Simulation summary

Nb₈TaTi₂ in #12, (100) facet, 11.6 Å slab by DFT-HSE06 (remark: doubtful: it includes the strain energy of another functional's geometry) → surface energy 2.31 J/m²
Pt₂ZrSr in #123, (110) facet, 12.0 Å slab by optB86b-vdW (remark: doubtful: it includes the strain energy of another functional's geometry) → surface energy 1.11 J/m²
Fe₉Ge in #12, (010) facet, 6.0 Å slab by HSE12s (remark: doubtful: it includes the strain energy of another functional's geometry) → surface energy 1.58 J/m²
CrB-type scandium monosilicide, (100) facet, 4.0 Å slab by DFT-HSE06 (remark: doubtful: it includes the strain energy of another functional's geometry) → surface energy 1.90 J/m²
ZnSiSb₂ in #122, (110) facet, 12.8 Å slab by r2SCAN+D4 → surface energy 0.73 J/m²
BiAg₅Te₆ in #12, (010) facet, 6.2 Å slab by MACE-MPA-0 (machine-learned potential) → surface energy 0.34 J/m²
Mg5ZnO6 in P-4m2, (110) surface, 7.9 Å film by SevenNet-0 (machine-learned potential) → surface energy 0.94 J/m²
PtNa₂Te₂ in #36, (100) facet, 7.8 Å slab by BEEF-vdW (remark: doubtful: it includes the strain energy of another functional's geometry) → surface energy 0.53 J/m²
Ga₅Co₂Sr in #71, (100) facet, 9.9 Å slab by r2SCAN+rVV10 → surface energy 1.45 J/m²
Sc3TiIr4 in P4/mmm, (110) surface, 10.9 Å film by HISS (remark: doubtful: it includes the strain energy of another functional's geometry) → surface energy 2.30 J/m²
Cu₈Ge in #139, (100) facet, 15.3 Å slab by DFT (LDA) (remark: doubtful: it includes the strain energy of another functional's geometry) → surface energy 1.82 J/m²
Ca3CrN3 in Cmcm, (001) surface, 12.5 Å film by PET-OMat-S (machine-learned potential) → surface energy 0.58 J/m²
InCuSc in #189, (101̄0) facet, 19.0 Å slab by MACE-MPA-0 (machine-learned potential) → surface energy 1.24 J/m²
RbBeI3 in C2/m, (001) surface, 6.0 Å film by PET-OMAD-S (machine-learned potential) → surface energy 0.03 J/m²
ScY₂N₃ in #164, (112̄0) facet, 10.0 Å slab by PET-MAD-S 1.6 (machine-learned potential) → surface energy 2.29 J/m²
Ga₃Ag₃Mg in #148, (101̄1) facet, 12.2 Å slab by DFT-r2SCAN → surface energy 0.84 J/m²
Ag5Cu3 in I4mm, (100) surface, 5.9 Å film by MACE-MPA-0 (machine-learned potential) → surface energy 0.89 J/m²
SrCl4 in P-1, (100) surface, 10.2 Å film by MACE-MPA-0 (machine-learned potential) → surface energy 0.08 J/m²
PdSc₃O in #140, (100) facet, 9.0 Å slab by DFT-HSE06 (remark: doubtful: it includes the strain energy of another functional's geometry) → surface energy 1.45 J/m²
BaN6 in P21/m, (010) surface, 10.8 Å film by DFT-HSE06 → surface energy 0.28 J/m²
ordered CdS₀.₂Te₀.₈ in #160, (112̄0) facet, 9.0 Å slab by DFT-r2SCAN → surface energy 0.24 J/m²
Cu₂UP₂ in #164, (112̄0) facet, 5.8 Å slab by DFT-r2SCAN (remark: doubtful: the cell isn't fully relaxed) → surface energy 1.28 J/m²
Cd₅SSeTe₃ in #160, (112̄0) facet, 6.7 Å slab by PET-OMat-S (machine-learned potential) → surface energy 0.21 J/m²
ScInAl2N4 in C2/m, (010) surface, 7.6 Å film by PET-OMat-S (machine-learned potential) → surface energy 2.12 J/m²